r²SCAN predicts that rhombohedral TaV2W2 [R-3m] has a bare plasma frequency ωpl of 5.39 eV, a root-mean-square Fermi velocity of 4.00 ×10⁵ m/s, a ρ0λ product of 7.68 ×10⁻¹⁶ Ω m², a minimum plasma frequency of 5.38 eV, a plasma frequency along the direction where it is highest of 5.41 eV and a product of bulk resistivity and mean free path (ρ0λ) along the optimal axis of 7.65 ×10⁻¹⁶ Ω m². r²SCAN gives trigonal BaMgZn2Al2 [P-3m1] a bare plasma frequency ωpl of 4.35 eV, a root-mean-square Fermi velocity of 6.12 ×10⁵ m/s, a ρ0λ product of 16.9 ×10⁻¹⁶ Ω m², a minimum plasma frequency of 3.75 eV, a plasma frequency along the direction where it is highest of 4.62 eV and a product of bulk resistivity and mean free path (ρ0λ) along the optimal axis of 15.6 ×10⁻¹⁶ Ω m². r²SCAN predicts that Ti8Al2C3N3 [P-3m1] has a bare plasma frequency ωpl of 2.17 eV, a root-mean-square Fermi velocity of 2.26 ×10⁵ m/s, a ρ0λ product of 26.8 ×10⁻¹⁶ Ω m², a minimum plasma frequency of 1.68 eV, a plasma frequency along the direction where it is highest of 2.38 eV and a product of bulk resistivity and mean free path (ρ0λ) along the optimal axis of 23.0 ×10⁻¹⁶ Ω m². r²SCAN gives Sc3AsP2 [P-3m1] a bare plasma frequency ωpl of 2.72 eV, a root-mean-square Fermi velocity of 7.16 ×10⁵ m/s, a ρ0λ product of 48.4 ×10⁻¹⁶ Ω m², a minimum plasma frequency of 2.71 eV, a plasma frequency along the direction where it is highest of 2.72 eV and a product of bulk resistivity and mean free path (ρ0λ) along the optimal axis of 48.2 ×10⁻¹⁶ Ω m². r2SCAN+rVV10 gives YCI [C2/m] a bare plasma frequency ωpl of 2.88 eV, a root-mean-square Fermi velocity of 4.82 ×10⁵ m/s, a ρ0λ product of 34.5 ×10⁻¹⁶ Ω m², a minimum plasma frequency of 0.58 eV, a plasma frequency along the direction where it is highest of 4.18 eV and a product of bulk resistivity and mean free path (ρ0λ) along the optimal axis of 18.0 ×10⁻¹⁶ Ω m². r²SCAN gives rhombohedral Ba2Ca [R-3m] a bare plasma frequency ωpl of 1.30 eV, a root-mean-square Fermi velocity of 2.47 ×10⁵ m/s, a ρ0λ product of 77.1 ×10⁻¹⁶ Ω m², a minimum plasma frequency of 1.09 eV, a plasma frequency along the direction where it is highest of 1.39 eV and a product of bulk resistivity and mean free path (ρ0λ) along the optimal axis of 65.4 ×10⁻¹⁶ Ω m². r²SCAN predicts that tetragonal Rh3PdZn4 [I4/mmm] has a bare plasma frequency ωpl of 5.14 eV, a root-mean-square Fermi velocity of 6.09 ×10⁵ m/s, a ρ0λ product of 12.3 ×10⁻¹⁶ Ω m², a minimum plasma frequency of 4.75 eV, a plasma frequency along the direction where it is highest of 5.33 eV and a product of bulk resistivity and mean free path (ρ0λ) along the optimal axis of 11.6 ×10⁻¹⁶ Ω m². r²SCAN gives tetragonal BaIrSn5 [P4/mmm] a bare plasma frequency ωpl of 3.40 eV, a root-mean-square Fermi velocity of 6.55 ×10⁵ m/s, a ρ0λ product of 30.0 ×10⁻¹⁶ Ω m², a minimum plasma frequency of 3.21 eV, a plasma frequency along the direction where it is highest of 3.50 eV and a product of bulk resistivity and mean free path (ρ0λ) along the optimal axis of 28.4 ×10⁻¹⁶ Ω m². r²SCAN predicts that monoclinic Y3Co2Si4 [C2/m] has a bare plasma frequency ωpl of 2.31 eV, a root-mean-square Fermi velocity of 2.86 ×10⁵ m/s, a ρ0λ product of 29.4 ×10⁻¹⁶ Ω m², a minimum plasma frequency of 1.53 eV, a plasma frequency along the direction where it is highest of 2.75 eV and a product of bulk resistivity and mean free path (ρ0λ) along the optimal axis of 22.3 ×10⁻¹⁶ Ω m². r²SCAN gives monoclinic Sc3InSn2 [C2/c] a bare plasma frequency ωpl of 2.49 eV, a root-mean-square Fermi velocity of 2.65 ×10⁵ m/s, a ρ0λ product of 23.4 ×10⁻¹⁶ Ω m², a minimum plasma frequency of 2.07 eV, a plasma frequency along the direction where it is highest of 2.98 eV and a product of bulk resistivity and mean free path (ρ0λ) along the optimal axis of 16.9 ×10⁻¹⁶ Ω m². r²SCAN predicts that ScCuSi2 [Cmcm] has a bare plasma frequency ωpl of 3.47 eV, a root-mean-square Fermi velocity of 5.68 ×10⁵ m/s, a ρ0λ product of 24.5 ×10⁻¹⁶ Ω m², a minimum plasma frequency of 3.15 eV, a plasma frequency along the direction where it is highest of 3.70 eV and a product of bulk resistivity and mean free path (ρ0λ) along the optimal axis of 22.8 ×10⁻¹⁶ Ω m². r²SCAN gives orthorhombic Ta2CrSi6 [C222] a bare plasma frequency ωpl of 1.74 eV, a root-mean-square Fermi velocity of 3.31 ×10⁵ m/s, a ρ0λ product of 56.4 ×10⁻¹⁶ Ω m², a minimum plasma frequency of 1.51 eV, a plasma frequency along the direction where it is highest of 1.92 eV and a product of bulk resistivity and mean free path (ρ0λ) along the optimal axis of 47.0 ×10⁻¹⁶ Ω m². r²SCAN gives orthorhombic ordered IrSn0.5Si0.5 [Pmmn] a bare plasma frequency ωpl of 5.37 eV, a root-mean-square Fermi velocity of 8.61 ×10⁵ m/s, a ρ0λ product of 15.6 ×10⁻¹⁶ Ω m², a minimum plasma frequency of 4.13 eV, a plasma frequency along the direction where it is highest of 6.10 eV and a product of bulk resistivity and mean free path (ρ0λ) along the optimal axis of 12.5 ×10⁻¹⁶ Ω m². r²SCAN predicts that CaIr2Ge2 [I4/mmm] has a bare plasma frequency ωpl of 4.34 eV, a root-mean-square Fermi velocity of 7.20 ×10⁵ m/s, a ρ0λ product of 19.1 ×10⁻¹⁶ Ω m², a minimum plasma frequency of 3.85 eV, a plasma frequency along the direction where it is highest of 5.18 eV and a product of bulk resistivity and mean free path (ρ0λ) along the optimal axis of 14.4 ×10⁻¹⁶ Ω m². r²SCAN gives cubic Pr3Pt3Sb4 [I-43d] a bare plasma frequency ωpl of 1.44 eV, a root-mean-square Fermi velocity of 1.71 ×10⁵ m/s and a ρ0λ product of 46.1 ×10⁻¹⁶ Ω m². r²SCAN gives tetragonal Sc8AlC4 [I4/m] a bare plasma frequency ωpl of 1.96 eV, a root-mean-square Fermi velocity of 2.11 ×10⁵ m/s, a ρ0λ product of 31.0 ×10⁻¹⁶ Ω m², a minimum plasma frequency of 1.28 eV, a plasma frequency along the direction where it is highest of 2.88 eV and a product of bulk resistivity and mean free path (ρ0λ) along the optimal axis of 16.5 ×10⁻¹⁶ Ω m².